Calculated properties

| crystal | symmetry | system | theory | remark | nearest-neighbor O–B distance [angstrom] | k_stretch(O–B) for the nearest B [eV/Å²] | nearest-neighbor O–P distance [angstrom] | k_stretch(O–P) for the nearest P [eV/Å²] | O–B distance to the 2nd nearest B atom [angstrom] | O–B stretching force constant for the 2nd nearest B atom [eV/Å²] |
|---|---|---|---|---|---|---|---|---|---|---|
| zinc-blende BP | F-43m | O interstitial (O_i), neutral charge state | HSE06 | from a small supercell, whose images affect the defect strongly | 1.39 | 28.6 | 1.53 | 39.4 | 2.37 | 4.2 |